Simulation summary

Germanium at the silicon position (GeSi) in hexagonal BeHfSi (P63/mmc) (1 in every 24 substituted) was studied in SOGGA, where its substitutional energy equals 0.3 eV.

Cadmium at the indium position (CdIn) in hexagonal LaZnIn (P63mc) (1 in every 8 substituted) was studied in GGA-PBEsol, where its substitutional energy equals 0.7 eV.

P substituting for S (next to 1 Cu, 1 Hf and 2 Sc) in ScCuHfS4 (Imma) (1 in 16) was studied in GGA-PBEsol, where its substitutional energy equals 2.4 eV.

Scandium at the tin position (ScSn) in stannite-type Cu2HgSnTe4 (1 in every 4 substituted) was studied in MACE-MPA-0 (machine-learned potential), where its substitutional energy equals -1.7 eV.

P substituting for Se in ZnAl2Se4 (I41/amd) (1 in 32) was studied in HSE (remark: doubtful: it includes the strain energy of another functional's geometry), where its substitutional energy equals 2.6 eV.

Pd substituting for Cu (site 2 of 4) in SrCa3Cu4 (P3m1) (1 in 16) was studied in GGA-PBEsol, where its substitutional energy equals -1.0 eV.

Tungsten at the molybdenum position (WMo) (site 2 of 4) in cubic TaMo15 (Pm-3m) (1 in every 30 substituted) was studied in r2SCAN+SOC (remark: doubtful: it includes the strain energy of another functional's geometry), where its substitutional energy equals 0.0 eV.

Gold at the lead position (AuPb) (site 4 of 7) in monoclinic Pb7S3SeTe3 (Cm) (1 in every 21 substituted) was studied in N12 (remark: doubtful: it includes the strain energy of another functional's geometry), where its substitutional energy equals 2.0 eV.

Within vdW-DF2, I substituting for Te (site 2 of 3) in WMo3Se5Te3 (Pm) (1 in 6) is found to have a substitutional energy of 0.8 eV.

Strontium at the rubidium position (SrRb) in orthorhombic RbKAgP (Amm2) (1 in every 8 substituted) was studied in HSE (remark: doubtful), where its substitutional energy equals 0.2 eV.

Calcium at the magnesium position (CaMg) in tetragonal Ba2MgAg7 (P-4m2) (1 in every 4 substituted) was studied in GGA-PBEsol, where its substitutional energy equals -0.2 eV.

Antimony at the selenium position (SbSe) in rhombohedral CdHg3SeTe3 (R3m) (1 in every 4 substituted) was studied in r2SCAN+D4, where its substitutional energy equals 1.2 eV.

Within r²SCAN, germanium at the silicon position (GeSi) (9-fold site) in hexagonal MgRh6Si4 (P-6m2) (1 in every 12 substituted) is found to have a substitutional energy of 1.0 eV.

Rhenium at the nickel position (ReNi) in fluorite-type nickel disilicide (1 in every 8 substituted) was studied in GGA-PBEsol, where its substitutional energy equals 1.4 eV.

Ga substituting for Al (next to 2 P and 2 Sb) in Al3PAsSb (C2221) (1 in 12) was studied in r²SCAN, where its substitutional energy equals 0.3 eV.

Within HSE, thallium at the potassium position (TlK) in tetragonal KCuO (I4/mmm) (1 in every 12 substituted) (remark: doubtful: it includes the strain energy of another functional's geometry) is found to have a substitutional energy of 1.6 eV.

Bi substituting for Mg (site 2 of 2) in Mg2Zn3SSe4 (R3m) (1 in 8) was studied in HSE (remark: doubtful: it includes the strain energy of another functional's geometry), where its substitutional energy equals 4.4 eV.

Within AM05, Zn substituting for Ni in ScNi2Al3 (P63/mmc) (1 in 16) (remark: doubtful: it includes the strain energy of another functional's geometry) is found to have a substitutional energy of 1.2 eV.

Within r2SCAN+rVV10, niobium at the rhodium position (NbRh) in hexagonal WRh3 (P63/mmc) (1 in every 18 substituted) (remark: doubtful: it includes the strain energy of another functional's geometry) is found to have a substitutional energy of 0.5 eV.

Within MACE-MPA-0 (machine-learned potential), cadmium at the mercury position (CdHg) in tetragonal AgHg2InTe4 (I-42m) (1 in every 8 substituted) is found to have a substitutional energy of -0.6 eV.

Within mBEEF, phosphorus at the arsenic position (PAs) (next to 3 Al and 1 In) in triclinic In2Al4As3Sb3 (P1) (1 in every 6 substituted) (remark: doubtful: it includes the strain energy of another functional's geometry) is found to have a substitutional energy of 0.1 eV.

Arsenic at the tellurium position (AsTe) (site 2 of 6) in triclinic BiSb2GaTe6 (P1) (1 in every 18 substituted) was studied in BEEF-vdW (remark: doubtful: it includes the strain energy of another functional's geometry), where its substitutional energy equals 0.4 eV.

Within r²SCAN, a Na-for-Sc substitution in thortveitite-type scandium disilicate (site fraction 1/6) is found to have a substitutional energy of 9.5 eV.

Within MS0, indium at the tantalum position (InTa) in tetragonal TaAs (tantalum monoarsenide) (I41md) (1 in every 18 substituted) (remark: doubtful: it includes the strain energy of another functional's geometry) is found to have a substitutional energy of 3.4 eV.

Cadmium at the zinc position (CdZn) in tetragonal BaAuZn2Si (I4mm) (1 in every 10 substituted) was studied in GGA-PBEsol, where its substitutional energy equals 0.1 eV.

Germanium at the indium position (GeIn) in tetragonal LiCuIn2Se4 (I-42m) (1 in every 8 substituted) was studied in PET-MAD-S 1.6 (machine-learned potential), where its substitutional energy equals 1.7 eV.

Within r²SCAN, Ru substituting for Cd in Cu2CdSiSe4 (Pmn21) (1 in 4) is found to have a substitutional energy of 3.0 eV.

Within r²SCAN, indium at the aluminum position (InAl) (site 1 of 3) in tetragonal RhCo5Al6 (P4/mmm) (1 in every 24 substituted) is found to have a substitutional energy of 2.1 eV.

Lead at the indium position (PbIn) (6-fold site) in monoclinic In2Ga2S3Te (Pm) (1 in every 8 substituted) was studied in AM05 (remark: doubtful: it includes the strain energy of another functional's geometry), where its substitutional energy equals 0.9 eV.

Within GGA-PBEsol, Zn substituting for B in LiBC4N4 (P-43m) (1 in 4) is found to have a substitutional energy of 4.8 eV.

Silver at the zinc position (AgZn) (next to 1 Al, 8 Au and 5 Zn) in tetragonal Au5Zn4Al (P4/mmm) (1 in every 16 substituted) was studied in MS-B86bl (remark: doubtful: it includes the strain energy of another functional's geometry), where its substitutional energy equals 0.2 eV.

Arsenic at the silicon position (AsSi) in trigonal SrPt2CuSi2 (P-3m1) (1 in every 8 substituted) was studied in MACE-MPA-0 (machine-learned potential), where its substitutional energy equals 0.4 eV.